Computed values

crystal, case, method, remark, result
TDMAHf on a bare iridium (111) surface, "not dissociated, surface concentration 0.98E14 cm-2", vdW-DF2, the same calculation in r2SCAN+rVV10 missed its lab check, "E_slab+ads − E_slab − E_ads,free -2.18 eV"
SiMe3(NMe2) adsorbed on amorphous HfO2 with 6.7 OH per nm², "not dissociated, surface concentration 0.84E14 cm-2", ωB97M-V//r²SCAN+rVV10, "not checked against measurements; one small patch, and a learned potential made the glass", "E_slab+ads − E_slab − E_ads,free -1.32 eV"
HCl/In₀.₅Ga₀.₅As(110) adsorption system with a bare substrate, "not dissociated, surface concentration 0.69E14 cm-2", HSE06-D3//r²SCAN+rVV10, "the same calculation in r2SCAN+rVV10 missed its lab check; the alloy is an ordered stand-in; at best metastable, as a reacted form is lower in r2SCAN+rVV10", "E_slab+ads − E_slab − E_ads,free -0.55 eV"
"SiH4 adsorbed on fluorinated monoclinic ZrO2(-111), with 18.0 F per nm²", "coverage 0.75 per nm², intact", r²SCAN+rVV10, "not checked against measurements; the surface is metastable, as it has a lower form", "E_slab+ads − E_slab − E_ads,free -0.31 eV"
"NH3 adsorbed on fluorinated rutile TiO2(110), with 5.2 terminal F and 5.2 bridging F per nm²", "coverage 0.87 per nm², intact", rev-vdW-DF2//r²SCAN+rVV10, "not checked against measurements; depends on the slab's thickness; the surface is metastable, as it has a lower form", "E_slab+ads − E_slab − E_ads,free -0.74 eV"
AlHBr₂/γ-TiAl(110) (Al-terminated), -, RPBE//rev-vdW-DF2, the same calculation in rev-vdW-DF2 missed its lab check, "chemisorption or physisorption energy (negative if bound) -1.44 eV; E_f [reference phases: Al(s), HBr(g), H₂(g)] -3.07 eV"
BH₂OC(CH₃)(CHC(CH₃)(O))/Rh(111), -, rev-vdW-DF2, "this method missed its lab check; some starts fell apart, so it may be short-lived", "chemisorption or physisorption energy (negative if bound) -1.84 eV; energy of formation from BH₃(g), H₂O(g), CH₄(g) and H₂(g) 1.72 eV"
"HNMe2 adsorbed on bare Si0.5Ge0.5(100), with buckled dimers (p(2×2))", "not dissociated, surface concentration 0.82E14 cm-2", ωB97M-V//r²SCAN+rVV10, the same calculation in r2SCAN+rVV10 missed its lab check; one random arrangement of the alloy, "E_slab+ads − E_slab − E_ads,free -2.14 eV"
MoCl5 adsorbed on bare α-Al2O3(0001), "coverage 0.73 per nm², intact", RPBE-D3//r²SCAN+rVV10, "not checked against measurements; partly dissociated, with a bond stretched by over 18%; at best metastable, as a reacted form is lower in r2SCAN+rVV10; a bond of the surface opens", "E_slab+ads − E_slab − E_ads,free -3.23 eV"
"CF3COOH adsorbed on bare NiSi(010), in the setting Pnma, whose b is the shortest axis", "coverage 0.89 per nm², intact", rev-vdW-DF2, "not checked against measurements; the thin slab distorts; the surface is metastable, as it has a lower form; at best metastable, as a reacted form is lower in r2SCAN+rVV10", "E_slab+ads − E_slab − E_ads,free -1.96 eV"
Al(C₂H₅)F₂(ads) on Al₃Ti(110) with Al termination, -, RPBE//rev-vdW-DF2, the same calculation in rev-vdW-DF2 missed its lab check, "chemisorption or physisorption energy (negative if bound) -1.14 eV; ΔE_f [Al(s), CH₄(g), HF(g), H₂(g) reference] -2.08 eV"
"CH₂CCH₂ adsorbed at the Ni-terminated (100) face of δ-Ni₂Si, with axes b < a < c", -, RPBE//rev-vdW-DF2, the same calculation in rev-vdW-DF2 missed its lab check, chemisorption or physisorption energy (negative if bound) -0.88 eV; E_form using CH₄ gas and H₂ gas as references 3.96 eV
"NH₃ adsorbed on Si(100)-(2×1) with one OH and one H per dimer, all OH on the same side of the row", "not dissociated, surface concentration 0.85E14 cm-2", ωB97M-V//r²SCAN+rVV10, not checked against measurements, "E_slab+ads − E_slab − E_ads,free -0.63 eV"
CF₂/RuAl(110) adsorption system with a bare substrate, "not dissociated, surface concentration 1.00E14 cm-2", rev-vdW-DF2, "the same calculation in r2SCAN+rVV10 missed its lab check; at best metastable, as a reacted form is lower in r2SCAN+rVV10", "E_slab+ads − E_slab − E_ads,free -2.89 eV"
InCl₃ adsorbate on a substrate-free MoS₂ monolayer, "not dissociated, surface concentration 0.72E14 cm-2", rev-vdW-DF2//r²SCAN+rVV10, "not checked against measurements; counts from the monomer, though the vapour can be largely dimers", "E_slab+ads − E_slab − E_ads,free -0.71 eV"
NO on free-standing graphene, "not dissociated, surface concentration 0.77E14 cm-2", RPBE-D3//r²SCAN+rVV10, not checked against measurements, "E_slab+ads − E_slab − E_ads,free -0.12 eV"
"Hf(NEt2)4 adsorbed on dried amorphous SiO2, with strained, exposed Si and 1.4 free OH per nm²", "not dissociated, surface concentration 0.34E14 cm-2", RPBE-D3//r²SCAN+rVV10, "the same calculation in r2SCAN+rVV10 missed its lab check; one small patch, and a learned potential made the glass; the surface is metastable, as it has a lower form; at best metastable, as a reacted form is lower in r2SCAN+rVV10", "E_slab+ads − E_slab − E_ads,free -1.30 eV"
AlMe2(OiPr) adsorbed on bare TiN(100), "not dissociated, surface concentration 0.86E14 cm-2", vdW-DF2, "the same calculation in r2SCAN+rVV10 missed its lab check; counts from the monomer, though the vapour can be largely dimers", "E_slab+ads − E_slab − E_ads,free -2.06 eV"
NH₃ on C₆H₆/Mo(110) at a precoverage of 1.1 C₆H₆/nm², 1.75 nm² surface supercell, r²SCAN+rVV10//rev-vdW-DF2, the same calculation in rev-vdW-DF2 missed its lab check on clean surfaces, chemisorption or physisorption energy (negative if bound) -1.11 eV
[AlMe2(OiPr)]2 adsorbed on bare Cu(111), "not dissociated, surface concentration 0.67E14 cm-2", rev-vdW-DF2, the same calculation in r2SCAN+rVV10 missed its lab check, "E_slab+ads − E_slab − E_ads,free -0.89 eV"
HfCl4 adsorbed on a free monolayer of WS2, "coverage 0.72 per nm², intact", RPBE-D3//r²SCAN+rVV10, not checked against measurements, "E_slab+ads − E_slab − E_ads,free -0.52 eV"
NH₃ on Hf/N-terminated HfN(100), -, optB88-vdW//rev-vdW-DF2, the same calculation in rev-vdW-DF2 missed its lab check; the program warned about an electronic state, chemisorption or physisorption energy (negative if bound) -1.11 eV
SiH3(NiPr2) adsorbed on amorphous Si3N4 with 4.3 NH2 and 4.3 NH per nm², "coverage 0.86 per nm², intact", ωB97M-V//r²SCAN+rVV10, "not checked against measurements; one small patch, and a learned potential made the glass; the surface is metastable, as it has a lower form", "E_slab+ads − E_slab − E_ads,free -0.78 eV"
TMCS adsorbed on a bare InP(110) surface, "not dissociated, surface concentration 0.68E14 cm-2", RPBE-D3//r²SCAN+rVV10, the same calculation in r2SCAN+rVV10 missed its lab check, "E_slab+ads − E_slab − E_ads,free -0.50 eV"